First-principles data

Task: estimate the rev-vdW-DF2//r²SCAN+rVV10 result for the reaction RuCpEt(CO)2 → Ru(C5H5)(CO)2* + Et* (RuCpEt(CO)2 = dicarbonyl(cyclopentadienyl)(ethyl)ruthenium) at a full inhibitor layer of acetic acid (bound by AcOH → C2H3O2* + ½ H2; 5.6 per nm²) on clean (100)-oriented TiN surface (1.78 nm² surface unit cell) (remark: not checked against measurements; an unconfirmed saddle).
Answer: ETS relative to the separated reactants 2.14 eV, ΔE‡ (from the adsorbed state) 2.50 eV and transition-state destabilization by the inhibitor (positive if raised), inhibited minus uninhibited surface at their respective best sites 2.19 eV

Task: estimate the transition-state theory on ωB97M-V//r²SCAN+rVV10 result for the reaction Ru(cymene)(chd·H)* + H2 → RuH(cymene)* + chd·H2 on amorphous SiO₂ with an OH density of 4.1 nm⁻² and an adsorbed O-Ru(cymene)(chd·H)* left by O-H* + Ru(cymene)(chd) (1.45 nm² surface unit cell, gas-phase pressure of 10 Pa) (remark: not checked against measurements; a higher saddle may lie on the way; a lower path may exist; a structure isn't fully relaxed; one patch of a glass that a learned potential made; the precursor's own reaction is doubtful; the slab has a lower form; with estimated vibrations).
Answer: common logarithm of the net per-site reaction rate in s⁻¹ at 150 °C, competition from other reactions ignored -13.8, common logarithm of the net per-site reaction rate in s⁻¹ at 250 °C, competition from other reactions ignored -10.6, common logarithm of the net per-site reaction rate in s⁻¹ at 350 °C, competition from other reactions ignored -8.5 and common logarithm of the net per-site reaction rate in s⁻¹ at 450 °C, competition from other reactions ignored -6.9

Task: estimate the rev-vdW-DF2//r²SCAN+rVV10 result for the reaction Rh(acac)3 → Rh(acac)2* + acac* (Rh(acac)3 = tris(acetylacetonato)rhodium) on clean Ru(0001) (1.57 nm² surface unit cell) (remark: r2SCAN+rVV10 missed its lab check on barriers; from a constrained structure, not a true saddle).
Answer: ETS relative to the separated reactants -2.62 eV

Q: What does HSE06-D3(BJ)//r²SCAN+rVV10 give for the reaction O-H* + MoF6 → O-MoF5* + HF (with that O pulled off the surface) on hydroxylated m-HfO₂(1̄11) (2.3 terminal OH/nm², 2.3 bridging OH/nm²) (1.31 nm² surface unit cell) (remark: not checked against measurements; the gaseous product is hardly bound there)?
A: The reaction energy from the separated reactants to the adsorbed products is -2.25 eV.